Simulation summary

transition-state theory on r²SCAN-D4//PBE0-D3(BJ) run on gas-phase reaction Ru(iPr-amd)2(CO)2 + NH3 → Ru(NH2)(iPr-amd)(CO)2 + HiPr-amd, iPr-amd: N,N'-diisopropylacetamidinato (remark: not checked against measurements; the saddle lies below the separated products; the barrier from the reactants' complex may be much higher) finished: decadic logarithm of the rate per molecule (s⁻¹) at T = 200 °C with 100 Pa of the co-reactant = -2.8, decadic logarithm of the rate per molecule (s⁻¹) at T = 300 °C with 100 Pa of the co-reactant = -0.4, decadic logarithm of the rate per molecule (s⁻¹) at T = 400 °C with 100 Pa of the co-reactant = 0.8
transition-state theory on ωB97M-V//PBE0-D3(BJ) run on gas-phase reaction WF6 + SiH4 → WHF5 + SiH3F (remark: not checked against measurements) finished: decadic logarithm of the rate per molecule (s⁻¹) at T = 200 °C with 100 Pa of the co-reactant = -8.8, decadic logarithm of the rate per molecule (s⁻¹) at T = 300 °C with 100 Pa of the co-reactant = -6.7, decadic logarithm of the rate per molecule (s⁻¹) at T = 400 °C with 100 Pa of the co-reactant = -5.2
transition-state theory on ωB97M(2)//PBE0-D3(BJ) run on gas-phase reaction Si(OtBu)4 + H2O → Si(OH)(OtBu)3 + tBuOH (remark: not checked against measurements; the barrier from the reactants' complex may be much higher) finished: decadic logarithm of the rate per molecule (s⁻¹) at T = 200 °C with 100 Pa of the co-reactant = -12.6, decadic logarithm of the rate per molecule (s⁻¹) at T = 300 °C with 100 Pa of the co-reactant = -10.0, decadic logarithm of the rate per molecule (s⁻¹) at T = 400 °C with 100 Pa of the co-reactant = -8.1
transition-state theory on ωB97M-V//PBE0-D3(BJ) run on gas-phase reaction As(NEt2)3 + NH3 → As(NH2)(NEt2)2 + HNEt2 (remark: not checked against measurements; the barrier from the reactants' complex may be much higher) finished: decadic logarithm of the rate per molecule (s⁻¹) at T = 200 °C with 100 Pa of the co-reactant = -13.6, decadic logarithm of the rate per molecule (s⁻¹) at T = 300 °C with 100 Pa of the co-reactant = -10.9, decadic logarithm of the rate per molecule (s⁻¹) at T = 400 °C with 100 Pa of the co-reactant = -8.9
transition-state theory on CCSD(T)//PBE0-D3(BJ) run on gas-phase reaction Sb(OMe)3 + H2O → Sb(OH)(OMe)2 + MeOH (remark: not checked against measurements; the barrier from the reactants' complex may be much higher) finished: decadic logarithm of the rate per molecule (s⁻¹) at T = 200 °C with 100 Pa of the co-reactant = -2.9, decadic logarithm of the rate per molecule (s⁻¹) at T = 300 °C with 100 Pa of the co-reactant = -2.1, decadic logarithm of the rate per molecule (s⁻¹) at T = 400 °C with 100 Pa of the co-reactant = -1.5
transition-state theory on PBE0-D3(BJ) run on gas-phase reaction Ir(allyl)(cod) + NH3 → Ir(NH2)(cod) + propene, cod: 1,5-cyclooctadiene (remark: not checked against measurements; the saddle lies below the separated products; a species has a lower, rearranged form; the barrier from the reactants' complex may be much higher) finished: decadic logarithm of the rate per molecule (s⁻¹) at T = 200 °C with 100 Pa of the co-reactant = -3.3, decadic logarithm of the rate per molecule (s⁻¹) at T = 300 °C with 100 Pa of the co-reactant = -2.4, decadic logarithm of the rate per molecule (s⁻¹) at T = 400 °C with 100 Pa of the co-reactant = -1.7
transition-state theory on ωB97M-V//PBE0-D3(BJ) run on gas-phase reaction WO2F2 + SiH4 → WO2HF + SiH3F (remark: not checked against measurements) finished: decadic logarithm of the rate per molecule (s⁻¹) at T = 200 °C with 100 Pa of the co-reactant = -4.3, decadic logarithm of the rate per molecule (s⁻¹) at T = 300 °C with 100 Pa of the co-reactant = -3.1, decadic logarithm of the rate per molecule (s⁻¹) at T = 400 °C with 100 Pa of the co-reactant = -2.2
transition-state theory on CCSD(T)//PBE0-D3(BJ) run on gas-phase reaction Zn(OMe)2 + HF → ZnF(OMe) + MeOH (remark: not checked against measurements; the saddle lies below the separated products; the reactants first form a complex; the barrier from the reactants' complex may be much higher) finished: decadic logarithm of the rate per molecule (s⁻¹) at T = 400 °C with 100 Pa of the co-reactant = 6.6